Formula  Symmetry  Case  Method  Remark  Result
MgSnN2 (magnesium tin nitride)  Cm  -  HSE  doubtful  reciprocal of the direction-averaged inverse hole effective mass 0.632 mₑ
Lu3FeO6  Cmc21  on the lattice of La3FeO6  PBEsol+DMFT  -  highest long-lived on-site d-electron moment in the paramagnetic (PM) phase 4.690 μ_B; largest instantaneous d-electron local moment 4.719 μ_B